DFT results

Calculations on nitrogen incorporated on the oxygen sublattice in RuO2 (ruthenium dioxide) (P4_2/mnm, #136) (6.25% N substitution) with r2SCAN yield a lattice parameter along the a axis of 4.521 Å, a c-axis lattice parameter of 3.072 Å, a mean distance between the dopant and its 3 nearest neighbours of 1.891 Å and a change in average atomic volume of 0.341 %.
Calculations on ZnCu2SiSSe3 (Cm, #8) with PET-OMat-S (machine-learned potential) yield a cell volume per atom of 20.9 A^3/atom.
With PBEsol, we obtain for a (100) film of MoB (about 8 Å thick) a lattice parameter along the a axis of 3.070 Å, a cell parameter along the b axis of 8.461 Å, an average nearest-neighbour interatomic distance of 2.037 Å and a vertical distance between the top and bottom atoms of 6.182 Å.
Calculations on a neutral chlorine vacancy defect in a sheet of MoCu2Cl6 (calculated in a cell of 36 atoms) with r2SCAN yield a net spin magnetisation per cell of 9 μB and a largest local magnetic moment (spin contribution) of 1.962 μB.
With r2SCAN, we obtain for lithium incorporated on the magnesium sublattice (next to 2 Ir, 5 La, 4 Mg and 1 Rh) in RhIrLa2Mg4 (Amm2, #38) (1 of 12 replaced) a lattice parameter along the a axis of 8.422 Å, a cell parameter along the b axis of 4.242 Å, a c-axis lattice parameter of 10.24 Å, a mean distance between the dopant and its 12 nearest neighbours of 3.186 Å and a change in average atomic volume of -0.369 %.
With PET-OMat-S (machine-learned potential), we obtain for the (010) surface of Co4Al5Si (C2/m) (7.9 Å film) a γ_surf of 1.76 J/m².
Calculations on the (010) facet of Al2O3 (alumina) (P2_1/c, #14) (thickness t = 18.0 Å) with rSCAN yield an ionization potential of 7.68 eV.
Calculations on hafnium incorporated on the lanthanum sublattice (next to 1 Bi, 2 Ge and 3 Te) in La4GeBiTe2 (P2/m, #10) (1 of 16 replaced) with PBEsol yield a N(E) within ~0.4 eV of E_F of 0.384 states/eV per atom.
Calculations on MnFe6Ge6 (P6/mmm) with MACE-MPA-0 (machine-learned potential) yield a shear modulus (VRH average) of 61.17 GPa, a Hill-averaged Young's modulus of 157.5 GPa, a single-crystal elastic constant C11 of 208.7 GPa, a single-crystal elastic constant C12 of 82.56 GPa, a single-crystal elastic constant C13 of 66.83 GPa and a single-crystal elastic constant C33 of 262.9 GPa.
Calculations on the (11-20) PbFrCO3F surface (P-6m2, #187) (thickness t = 8.1 Å) with HSE06 (remark: doubtful: the cells may differ in a second way, such as a distortion that only some of them made, so their differences needn't come from the stated change) yield a theoretical minimum direct band gap of 4.675 eV.
With optB88-vdW, we obtain for the (010) LuH2O2Cl surface (P2_1/m, #11) (thickness t = 6.9 Å) (remark: doubtful: it includes the strain energy of another functional's geometry) a γ_surf of 0.76 J/m².
With r2SCAN+SOC, we obtain for Hf5ScC6 (C2/m, #12) a theoretical band gap of 0.00 eV.
Calculations on a neutral lead vacancy defect (next to 2 Se and 4 Te) in Pb7S2Se2Te3 (P-1, #2) (vs. pure elements, 28 atoms/cell) with SOGGA (remark: doubtful: it includes the strain energy of another functional's geometry) yield an E_form of 2.25 eV.
With PBEsol, we obtain for the (010) Ni2MgAs surface (Cmcm, #63) (thickness t = 14.4 Å) a workfunction of 3.71 eV.
With EAM (force field), we obtain for W8Ta (I4/mmm, #139) a cell volume per atom of 16.0 A^3/atom.
With LDA, we obtain for Rb2K2AuBr2Cl (P2/m) a conduction-band effective mass of 0.67 m_e.
Calculations on Sn3Pb4Se2Te5 (Cm, #8) with optB86b-vdW yield a theoretical max. energy gap near E_F of 0.336 eV and a theoretical electronic gap between occupied and empty levels of 0.336 eV.
With MACE-MPA-0+D3(BJ) (machine-learned potential), we obtain for HfPt4S4Se6 (Cm) a ΔE_f of -0.59 eV per atom.
With HSE06, we obtain for bromine incorporated on the sulfur sublattice (5-fold site) in MgLiCsS2 (C2/m, #12) (1 of 12 replaced) (remark: doubtful: it includes the strain energy of another functional's geometry) a substitutional energy of 2.22 eV.
With vdW-DF3-opt1, we obtain for PdPtOCl2 (C2/c) (remark: doubtful: it includes the strain energy of another functional's geometry) a ΔH_mix relative to Pd2OCl2 (I41/amd) and Pt2OCl2 (I41/amd) of -3.801 meV atom⁻¹.
Calculations on the (110) B2 CuBe surface (thickness t = 20.7 Å) with r2SCAN+D4 yield a N(E) within ~0.2 eV of E_F of 0.245 states/eV per atom.
Calculations on tungsten incorporated on the zirconium sublattice in ZrS (zirconium monosulfide) (I4_1md, #109) (1 of 18 replaced) with r2SCAN yield a theoretical electronic gap between occupied and empty levels of 0.000 eV.
Calculations on CrCo3 (Pm-3m) with PBEsol (remark: doubtful) yield a net spin moment of 0.12 μ_B/atom.
Calculations on ruthenium incorporated on the rhodium sublattice in RhCaGe2 (C2/m, #12) (1 of 8 replaced) with r2SCAN+D3(BJ)-ATM+SOC yield a N(E) within ~0.4 eV of E_F of 0.491 states/eV per atom.